Simulation summary

4H-SiC (P6_3mc), Mg incorporated on the C sublattice, 4H polytype, quasi-cubic (k) C site, charge +4, Mg relaxed off the site, like an interstitial beside a vacancy, no free-carrier scattering, 1e20 defects/cm³, averaged over directions
functional: HSE06 (partly with r2SCAN force constants) + T-matrix and Boltzmann transport
remark: the same calculation in r2SCAN missed its lab check on dopants that give free carriers; the defect's scattering is probably a little low; from a small supercell, whose images affect the defect strongly; rough, as an atom is too loosely held to be harmonic
relative decrease in lattice thermal conductivity κ_L at 300 K: 71 %
thermal resistivity increment ΔW (300 K): 5.2 m K/kW

MgO, N incorporated on the O sublattice, neutral, 1 unpaired electron, 1e20 defects/cm³
functional: HSE06 (partly with r2SCAN force constants) + T-matrix and Boltzmann transport
remark: the same calculation in r2SCAN missed its lab check; leaves out scattering by the defect's spin or reorientation; the change in the bonds probably reaches beyond the atoms calculated
relative decrease in lattice thermal conductivity κ_L at 300 K: 16 %
thermal resistivity increment ΔW (300 K): 3.5 m K/kW

zinc blende Ge0.5Si0.5, Ru incorporated on the Ge sublattice, ordered model, neutral, 1e20 defects/cm³
functional: r2SCAN + T-matrix and Boltzmann transport
remark: this method missed its lab check; the real, disordered material conducts heat much less well
relative decrease in lattice thermal conductivity κ_L at 300 K: 34 %
thermal resistivity increment ΔW (300 K): 4.0 m K/kW

C (Fd-3m), substitutional Na, neutral, 3 unpaired electrons, 1e20 defects/cm³
functional: HSE06 (partly with r2SCAN force constants) + T-matrix and Boltzmann transport
remark: the same calculation in r2SCAN missed its lab check; leaves out scattering by the defect's spin or reorientation; from a small supercell, whose images affect the defect strongly; rough, as an atom is too loosely held to be harmonic
relative decrease in lattice thermal conductivity κ_L at 300 K: 77 %
thermal resistivity increment ΔW (300 K): 1.3 m K/kW